First-principles data

| crystal | space group | case | functional | remark | result |
|---|---|---|---|---|---|
| a (001) superlattice of perovskite SrTiO3 and LaScO3 | - | 1 and 1 cation planes in turn, stress-free, space group Pc, pseudocubic axes a ≤ b, single domain at 0 K and fixed strain | DFT-PBEsol | the same calculation in r2SCAN+rVV10 missed its lab check; the cell is polar, so this may be a frozen ferroelectric's response; omits the quantum motion that keeps real SrTiO3 non-polar | smallest eigenvalue of the static dielectric tensor 33.8; intermediate principal value of the static permittivity tensor 50.4; largest eigenvalue of the static dielectric tensor 52.0 |
| scission of surface-bound HCOOH into surface-bound HCO and OH on Mo(321) predosed with I to 5.4 atoms/nm² | - | 1.11 nm² of surface per periodic cell | harmonic transition-state theory on r2SCAN+rVV10//rev-vdW-DF2 | the same calculation in rev-vdW-DF2 missed its lab check on clean surfaces' barriers; the layer rearranges into a higher form than its reference, and a lower one may exist; any barrier to entering the layer is left out | log10(s_r) at 300 °C, with s_r the reactive sticking coefficient without blocking by the layer -1.1 |
| titanium trialuminide | I4/mmm | D0₂₂-type, tensile strain along [110] with all other stress components relaxed | DFT-r2SCAN | run without spin, though a magnetic state lies lower at the highest stress | transverse strain perpendicular to the loading direction and to [001] at 15% tensile strain -0.2 %; transverse strain perpendicular to the loading direction and to [001] at 17.5% tensile strain -0.2 %; transverse strain perpendicular to the loading direction and to [001] at 20% tensile strain -0.2 % |
| amorphous In-Ga-O with In:Ga = 1:5 | - | O atom (bonded to 3 Ga; 3.81 Å from the defect) at interstitial H (charge +1; as a hydroxyl; nearest metals Ga at 2.5 Å, Ga at 2.6 Å, In at 2.8 Å, Ga at 2.8 Å and Ga at 2.8 Å) | DFT-r2SCAN | such values missed their lab check; a learned potential made the glass; includes a lasting rearrangement of the glass | C_Q (e²qQ/h) of ¹⁷O 5.05 MHz; quadrupolar asymmetry parameter η_Q 0.51 |
| dried amorphous SiO2, with strained, exposed Si and 1.4 free OH per nm² | - | reaction O-H* + Si2Cl6 → O-Si(SiCl3)Cl2* + HCl (first ligand exchange; SiCl3 = trichlorosilyl), calculated in a cell of 1.45 square nanometers | HSE06-D3(BJ)//r2SCAN+rVV10 with a CCSD(T) cluster correction | not checked against measurements; one patch of a glass that a learned potential made | net energy change from isolated reactants to isolated products -1.01 eV; reaction energy ΔE_r before product desorption, referenced to the separated reactants -0.70 eV |
| Al2SbAs | P-4m2 | interstitial Ni, an ordered alloy | DFT-HSE06 | a lower state may be missing; this method missed its lab check on levels | 0–0 transition energy for electron capture starting from charge state +1 0.87 eV; Franck–Condon relaxation energy on electron trapping by the +1 charge state 0.21 eV; ⟨ħω⟩ (e⁻ capture, initial q = +1) 36 meV; Huang–Rhys factor (lower bound) for electron capture in the +1 charge state 5.9; classical activation energy for non-radiative electron capture by a centre of charge +1 0.50 eV; PL band maximum ħω_max for radiative capture of a CBM electron in charge state +1 0.65 eV |
| HZO | Pc | aluminum-fluorine pair (Al_Zr–F_O), polar orthorhombic phase, Hf and Zr in alternate (001) planes, charge -1, spin 1/2, on the O site with 1 Hf and 2 Zr at a mean 2.11 Å, about C1 symmetry, nucleus: O with 2 Zr at 2.11 to 2.31 Å and 2 Hf at 2.13 to 2.18 Å, 2.31 Å from the atom with the most spin | DFT-HSE06 | - | ¹⁷O A_iso -8.71 MHz; uniaxial hyperfine constant b of the oxygen-17 nucleus (A∥ = a + 2b) -6.13 MHz; oxygen-17 quadrupole coupling constant (QCC) -1.05 MHz; electric field gradient asymmetry parameter 0.88; Voronoi atomic spin population ρ 0.079 electrons; N_s↑ − N_s↓ in the atom's PAW sphere 0.001 electrons |
| zinc-blende CdTe | F-43m | P on Te's site next to P on Te's site, charge +2, C1 symmetry, local vibrational mode: the highest of 7 found about its light atoms, shared by the defect's P and P | PBEsol at r2SCAN's lattice | - | vibrational wavenumber in the harmonic approximation using a cell with 64 sites and a single k point 419 cm-1 |
| amorphous In-Zn-O with In:Zn = 2:1 | - | O atom (bonded to 4 In; 2.60 Å from the defect) at an O vacancy (charge 0; the missing O was bonded to 3 In; nearest metals In at 1.6 Å, In at 2.0 Å, In at 2.4 Å, Zn at 3.1 Å and In at 3.5 Å) | HSE06 on r2SCAN geometries | such values missed their lab check; a learned potential made the glass | C_Q (e²qQ/h) of ¹⁷O -1.83 MHz |
| fluorinated anatase TiO₂(101) at an F density of 10.3 per nm² | - | reaction TiH2* + F* + SiH4(g) → TiH3* + SiH3F(g) at a top Ti atom (originally bonded to 4 O and 2 F), simulation cell with a 1.16 nm² cross-section parallel to the surface | r2SCAN+rVV10 | not checked against measurements; a state may be metastable | ΔE_rxn for the ligand-uptake step 1.54 eV |
| amorphous In-Ga-O with In:Ga = 2:1 | - | O atom (bonded to 3 In and 1 Ga; 3.49 Å from the defect) at an O vacancy holding one H (charge +1; as H on metal; the missing O was bonded to 1 In and 2 Ga; nearest metals Ga at 1.8 Å, Ga at 2.0 Å, In at 2.6 Å, In at 3.3 Å and In at 3.3 Å) | DFT-r2SCAN | not checked against measurements; a learned potential made the glass; without the cell's charged background, about 0.2 eV higher per unit of positive charge; with the core hole its sign may differ | initial-state O 1s core-level shift (CLS) from the mean O binding energy in the defect-free film 0.07 eV; defect-induced initial-state shift in the O 1s binding energy of the same atom 0.06 eV |
| gas-phase dissociative electron attachment e⁻ + ZnCl2(SMe2) → ZnCl(SMe2) + Cl⁻ | - | - | CCSD(T)//ωB97X-D3(BJ) | not checked against measurements | 0 K thermochemical limit for the reaction 1.11 eV |
| Cu(CH3NC(CH2)NCH3) adsorbed on Al/Cu-terminated θ-CuAl2(101) | - | - | rev-vdW-DF2 | - | q_Bader(ads) -2.28 e; ΔΦ_ads at an area of 1.41 nm² per adsorbate -0.32 eV; highest harmonic wavenumber of the adsorbate 3207 cm-1 |
| amorphous In-Ga-O with In:Ga = 1:1 | - | O atom (neighbours Ga at 1.91 Å (which has 5 O), In at 2.09 Å (6 O), In at 2.11 Å (5 O)), sample 5, generated by quenching, no defect introduced, smeared by 1 eV, energy axis anchored to the peak position measured for ZnO | LAK with a full core hole on r2SCAN geometries | such values missed their lab check; a learned potential made the glass | X-ray absorption onset E_onset at the O K edge (0.25 Mb criterion) 531.53 eV; centroid energy of the O K-edge absorption spectrum between 528 and 548 eV 538.63 eV; O K-edge NEXAFS peak position (1st of 2) 532.9 eV; energy position of oxygen K-edge XANES peak 2 of 2 540.0 eV |
| the gas-phase ligand exchange Cu(acac)2 + SiCl4 → Cu(acac)Cl + SiCl3OC(CH3)(CHC(CH3)(O)) | - | acac: acetylacetonate | PBE0-D3(BJ)//ωB97X-D3(BJ) | not checked against measurements | enthalpy change of the reaction at 298 K 36.5 kJ/mol |
| gaseous Al(O)H | - | name: hydridooxoaluminium | binary-encounter-Bethe (BEB) theory on G0W0 levels//ωB97X-D3(BJ) | not checked against measurements | total electron ionization cross section at 12 eV 0.448 Å²; total electron ionization cross section at 15 eV 1.25 Å²; total electron ionization cross section at 20 eV 2.63 Å²; total electron ionization cross section at 30 eV 4.30 Å²; total electron ionization cross section at 50 eV 5.52 Å²; total electron ionization cross section at 70 eV 5.72 Å² |
| amorphous Ga-Zn-O with Ga:Zn = 1:2 | - | O atom (neighbours Ga at 1.83 Å (which has 3 O), Ga at 1.88 Å (4 O), Zn at 1.96 Å (4 O); 3.01 Å from the defect) at an O vacancy holding one H (charge 0; as H on metal; the missing O was bonded to 2 Ga and 1 Zn; nearest metals Zn at 1.7 Å, Ga at 2.1 Å, Ga at 2.1 Å, Ga at 3.4 Å and Zn at 3.4 Å) | DFT-r2SCAN | a learned potential made the glass; it may ionize in a larger cell; this form is never the stable one in HSE06 | N_s↑ − N_s↓ in the atom's PAW sphere 0.007 electrons; n_p↑ − n_p↓ within the atomic PAW sphere 0.036 electrons |
| cobalt monosilicide | P2₁3 | unsupported (100) film with a thickness of 1.75 nm, made, 32-atomic-layer slab, both surfaces Co/Si-terminated and cut 0.87 Å above the next Co/Si layer, ordered F adlayer on the top surface at 5.2 atoms/nm² | RPBE on rescaled r2SCAN geometries | not checked against measurements | E_ads per F atom (vs. ½ F₂, negative = exothermic, ZPE excluded) -3.59 eV |
| amorphous In-Zn oxide (In:Zn = 1:1) | - | O atom (bonded to 3 In at 2.08 to 2.12 Å), defect-free, quenched sample 5 | r2SCAN with semicore states | such values missed their lab check; a learned potential made the glass | C_Q (e²qQ/h) of ¹⁷O 6.25 MHz |
| amorphous Si₃N₄ with 4.3 × 10¹⁴ F/cm² and 4.3 × 10¹⁴ NH/cm² | - | etch step H(g) → H (on the site's neighbour N), with none of the surface's bonds parted (the first reaction of H• near the Si-N back bond (to *NH) of (*N)2(*NH)SiF), near the site: one N that starts bonded to H at 1.01, Si at 1.69 and Si at 1.71 Å, 1.16 nm² cell | rev-vdW-DF2//r2SCAN+rVV10 | not checked against measurements; one patch of a glass that a learned potential made; one site of one small amorphous model; the surface is metastable, as it has a lower form | E_ads = E(surface + reactant) − E(surface) − E(reactant) -0.11 eV |
| aqueous-phase Si–N bond breaking by H₃PO₄ in silicon nitride modeled by the Si(NHSiH₃)₂(OH)-NHSiH₃ cluster | - | 3 additional explicit H₂O, etchant at 1 mol L⁻¹, associative reaction path | LC-ωPBE-D3(BJ)/SMD//B3LYP-D4 | this method missed its lab check | G_rel of the 1st intermediate (adduct, T = 25 °C, referenced to separated reactants) 5.0 kJ/mol; Gibbs free energy change from the separated reactants to the second intermediate, an adduct, at 25 °C 0.3 kJ/mol; relative free energy of TS2 at 25 °C (Si-N cleavage, separated reactants taken as zero) 10.0 kJ/mol |
| interstitial O near the interface of SiO₂ on the polar faces of 4H-SiC | - | 2.0 Å into the amorphous SiO2 from interface 2, the C face, (000-1), of 4H-SiC against SiO2, bonded to 1 O + 1 Si at charge 0, bonded to 2 Si at charge -2 | DFT-HSE06 | one site in one model; its rebonding leaves an atom further out short of a bond; not converged with the cell's size; its depth differs with its charge; this method missed its lab check | defect level (-1/-2) above E_V of 4H-SiC 2.21 eV; E_C − ε(-1/-2) of 4H-SiC 0.93 eV; -1/-2 trap level above the valence band edge of amorphous SiO₂ 4.48 eV; separation between the amorphous SiO₂ conduction-band edge and the -1/-2 trap level, E_C − E_t 2.99 eV |
| MgO | Fm-3m | Ag on Mg's site, charge -1, atom: O with 5 Mg at 1.95 to 2.10 Å and 1 Ag at 2.31 Å, 2.3 Å from the defect | PBEsol ΔSCF on r2SCAN geometries | such values missed their lab check | O 1s XPS chemical shift relative to the defect-free host -0.92 eV |
| wz-ZnS with a cation-site Ca concentration of 25% | - | no applied stress, one quasirandom Zn₃₆Ca₁₂S₄₈ supercell, lowest-energy route found for polarity inversion of 48 f.u., path unconstrained | DFT (LDA) | not checked against measurements | barrier height for polarization switching 61.0 meV per formula unit |